Simulation summary

crystal, case, method, remark, smallest of the three pseudocubic lattice parameters [Å], "pseudocubic lattice parameter bpc, with apc ≤ bpc ≤ cpc [Å]", largest pseudocubic lattice parameter [Å]
P21/c monoclinic phase of ZrO2 with La dopants on 12.5% of cation sites and Mo co-dopants on 6.25%, "cell and ions relaxed to zero stress, single Zr26La4Mo2O64 SQS cell", PBEsol, not checked against measurements; the monoclinic phase is strongly distorted, 5.181, 5.210, 5.444